We ran r²SCAN on KBa4O4 (#87) (remark: the magnetic order is undecided) and found that its largest atomic moment is 0.05 μB and its magnetisation is 0.05 T.

When V11S20 (#12) is calculated with r²SCAN (remark: the magnetic order is undecided), the largest atomic moment is 1.61 μB, the magnetisation is 0.25 T, the size of the spin polarisation at Fermi level is 100 % and the lead of parallel spins over the best other order is 1 meV per magnetic atom.

We ran r²SCAN on Ti9GeS16 (#164) and found that its largest atomic moment is 0.54 μB, its magnetisation is 0.09 T, its size of the spin polarisation at Fermi level is 74 % and its lead of parallel spins over the best other order is 10 meV per magnetic atom.

When CuB2O4 (#122) is calculated with r²SCAN (remark: the magnetic order is undecided), the largest atomic moment is 0.70 μB, the magnetisation is 0.13 T and the lead of parallel spins over the best other order is -4 meV per magnetic atom.